Simulation summary

r2SCAN+SOC run on YRuPO (space group P4/nmm), (001) plane strained biaxially by +1%, remaining dimensions unchanged finished: DOS within ~0.2 eV of E_F = 0.279 states/eV per atom
PBEsol run on Ru9Al (space group P-6m2) finished: DOS within ~0.2 eV of E_F = 0.776 states/eV per atom
BEEF-vdW run on monoclinic vanadium(IV) telluride finished: DOS within ~0.2 eV of E_F = 0.611 states/eV per atom
r2SCAN+D3(BJ) run on LaAu₂Li₂ (space group I4/mmm), (001) in-plane biaxial strain of -0.8% finished: DOS within ~0.2 eV of E_F = 0.457 states/eV per atom
optPBE-vdW run on Co₅Ni₂ (space group I4/mmm), at a pressure of 2 GPa finished: DOS within ~0.2 eV of E_F = 1.082 states/eV per atom, spin polarization around the Fermi energy = -72.65 %, largest on-site spin moment = 1.624 Bohr magnetons
PBEsol run on Zr8OsRu (space group P-1), +0.8% uniaxial strain along [001] finished: DOS within ~0.2 eV of E_F = 1.097 states/eV per atom, strain energy E_s = 0.726 meV/atom, uniaxial stress (tension positive) = 1.316 GPa
PBEsol run on Nb₆FeSn₂ (space group P-62m) finished: DOS within ~0.2 eV of E_F = 0.784 states/eV per atom
AM05+SOC run on B2 TaRu, at a pressure of 1.5 GPa finished: DOS within ~0.2 eV of E_F = 1.512 states/eV per atom, mean Fermi velocity ⟨v_F⟩ = 3.403 10⁵ m/s
AM05 run on CeNi₂In (space group Fm-3m) finished: DOS within ~0.2 eV of E_F = 1.372 states/eV per atom, mean Fermi velocity ⟨v_F⟩ = 2.658 10⁵ m/s
r2SCAN run on γ′-TiCo₃, (110) in-plane biaxial strain of +3% (remark: doubtful) finished: DOS within ~0.2 eV of E_F = 0.825 states/eV per atom, mean Fermi velocity ⟨v_F⟩ = 2.719 10⁵ m/s, spin polarization around the Fermi energy = -92.14 %, largest on-site spin moment = 1.378 Bohr magnetons, strain energy E_s = 21.69 meV/atom, mean in-plane normal stress in the tension-positive convention = 10.03 GPa
LDA run on WNb₂MoAs₄ (space group Pmm2) finished: DOS within ~0.2 eV of E_F = 0.479 states/eV per atom
PBEsol+SOC run on NiRhAl₄ (space group P3m1) (remark: doubtful) finished: DOS within ~0.2 eV of E_F = 0.436 states/eV per atom